- Sr7NiGe (P-6m2): GGA-PBEsol mean atomic volume 42.6 Å³ per atom
- LiY2TcH6 (Fm-3m): r²SCAN mean atomic volume 9.7 Å³ per atom